DFT results

Compound  Symmetry  Functional  Result  experimental value
trigonal BiCuP₂Se₆  No. 163  r2SCAN+rVV10  density 5.45 g/cm³; energy above competing phases 18 meV/atom; cohesive energy 3.21 eV/atom  -
orthorhombic K₂CrO₃  No. 36  r2SCAN+U  density 2.72 g/cm³; energy above competing phases 62 meV/atom  -
tetragonal CuAlBr₄  No. 112  r2SCAN+rVV10  density 4.08 g/cm³; energy above competing phases -13 meV/atom; cohesive energy 3.26 eV/atom  -
orthorhombic Ba₂GeS₄  No. 62  r2SCAN  density 4.10 g/cm³; energy above competing phases 18 meV/atom; cohesive energy 4.52 eV/atom  density = 4.185 g/cm³ (orthorhombic, calculated from X-ray cell)